DFT results

| Compound | Symmetry | System | Functional | Result |
|---|---|---|---|---|
| C6H5NO3 | #11 | at 2 GPa | rev-vdW-DF2 | m_e* 1.93 m₀ |
| B2Al2NP3 | #156 | - | DFT (PBEsol) | elastic Debye temperature θ_D 696.6 K |
| Co2NiGa3 | #123 | -0.5% biaxial strain in the (001) plane | DFT (PBEsol) | density of electronic states g(E) within roughly 0.2 eV on either side of the Fermi level 0.514 states/eV per atom; energy relative to the unstrained structure 0.159 meV atom⁻¹; average in-plane stress (tensile positive) -0.462 GPa |
| Fr3CuAg2P2 | C2/m | - | r²SCAN+D4+SOC | calculated min. direct gap 1.526 eV |
| IrCu2Al4 | #65 | at 4.5 GPa | hybrid DFT (HSE06) | calculated electronic band gap 0.0 eV |
| C8H8N2Se2 | #15 | at 3 GPa | rVV10 | cell volume per atom 10 A^3/atom |
| Sn3Ge2Si7 | #156 | - | DFT (r2SCAN) | calculated electronic band gap 0.3 eV |
| BaRu2Ga5 | #71 | - | DFT (PBEsol) | density of electronic states g(E) within roughly 0.2 eV on either side of the Fermi level 0.605 states/eV per atom |